First-principles data

Crystal	Space group	Method	Bulk elastic modulus [GPa]
BiLi₃Ni₂O₆	Fddd	r2SCAN+U	117